DFT results

| Formula | Case | Method | Remark | Result |
|---|---|---|---|---|
| elementary step HCl* → Cl* + H* on N/Rh(111) (N precoverage 6.0 nm⁻²) | slab area 1.01 × 10⁻¹⁴ cm² per cell | optB88-vdW//rev-vdW-DF2 | the same calculation in rev-vdW-DF2 missed its lab check on clean surfaces' barriers; the layer has a lower arrangement that the search missed; the layer rearranges into a lower form than its reference; any barrier to entering the layer is left out | saddle-point energy with respect to the gaseous reactant -0.46 eV |
| reaction MoCp(CO)2(NO)* → Mo(CO)2(NO)* + (Cp)* on Mo(110) precovered with 1.1 (Cp) per nm² | slab area 1.75 × 10⁻¹⁴ cm² per cell | optB88-vdW//rev-vdW-DF2 | the same calculation in rev-vdW-DF2 missed its lab check on clean surfaces' barriers; DFT didn't follow the whole path | saddle-point energy with respect to the gaseous reactant -3.40 eV |
| reaction Ru(PhEt)(chd)* → Ru(cyclo[CH2CHCHCHCHCH])(PhEt)* + H* on Ru(0001) precovered with 5.0 H per nm² | 1.59 nm² cell, PhEt: ethylbenzene, chd: 1,3-cyclohexadiene | optB88-vdW//rev-vdW-DF2 | the same calculation in rev-vdW-DF2 missed its lab check on clean surfaces' barriers; the search may have missed a lower arrangement of the layer; any barrier to entering the layer is left out | saddle-point energy with respect to the gaseous reactant -0.71 eV |
| elementary step Si3H8* → SiH3SiH2* + SiH3* over the Si termination of C49-TiSi2(021) indexed with a < c < b | - | r2SCAN+rVV10//rev-vdW-DF2 | the same calculation in rev-vdW-DF2 missed its lab check; further bonds break past the saddle | saddle-point energy with respect to the gaseous reactant -0.90 eV |
| reaction SiH4* → SiH3* + H* on Si-terminated tetragonal MoSi2(112) precovered with 4.0 N(CH3)2 per nm² | slab area 1.24 × 10⁻¹⁴ cm² per cell | RPBE//rev-vdW-DF2 | the saddle has no imaginary mode on a rigid slab | saddle-point energy with respect to the gaseous reactant 1.69 eV; transition-state energy relative to that on the clean surface, both referenced to the gas phase 0.99 eV |
| the reaction Si(CH3)3(N(C(CH3)(NCH3))(CH3))* → Me-amd* + Si(CH3)3* on Ir(111) | Me-amd: N,N'-dimethylacetamidinate | RPBE//rev-vdW-DF2 | - | saddle-point energy with respect to the gaseous reactant 1.48 eV |
| the reaction Al(iPr-amd)Cl2* → Al(iPr-amd)Cl* + Cl* on Al-terminated θ-CuAl2(001) | iPr-amd: N,N'-diisopropylacetamidinate | RPBE//rev-vdW-DF2 | - | saddle-point energy with respect to the gaseous reactant 1.29 eV |
| SiI4(ads) → SiI3(ads) + I(ads) on Si-terminated IrSi(011) (axes b < a < c) | - | rev-vdW-DF2 | this method missed its lab check; it probably has a faster way to split; an earlier saddle may be higher; a reactant or product has no intact minimum | saddle-point energy with respect to the gaseous reactant -1.32 eV |
| reaction Si3H8* → SiH3SiH2* + SiH3* on Ru/Si-terminated CsCl-type RuSi(110) | - | optB88-vdW//rev-vdW-DF2 | the same calculation in rev-vdW-DF2 missed its lab check; the barrier may be too low, as DFT didn't follow the whole path; it probably has a faster way to split | saddle-point energy with respect to the gaseous reactant -2.43 eV |
| RhSi(011) surface reaction SiCl3OC(CH3)(CHC(CH3)(O)) → SiCl2OC(CH3)(CHC(CH3)(O)) + Cl (all species adsorbed, Si termination, MnP prototype, axes b < a < c) | - | RPBE//rev-vdW-DF2 | - | saddle-point energy with respect to the gaseous reactant 0.66 eV |
| elementary step Co(CH2CHCH2)(CO)3* + * → Co(CO)3* + CH2CHCH2* on Si-terminated CoSi2(111) | - | r2SCAN+rVV10//rev-vdW-DF2 | the same calculation in rev-vdW-DF2 missed its lab check; DFT didn't follow the whole path | saddle-point energy with respect to the gaseous reactant 0.27 eV |
| decomposition of adsorbed SiCl3OC(CH3)(CHC(CH3)(O)) to adsorbed acetylacetonate and adsorbed SiCl3 on the silicon-terminated (111) surface of NiSi2 | acac: acetylacetonate | optB88-vdW//rev-vdW-DF2 | the same calculation in rev-vdW-DF2 missed its lab check; only an estimate, as no saddle converged | saddle-point energy with respect to the gaseous reactant -0.62 eV |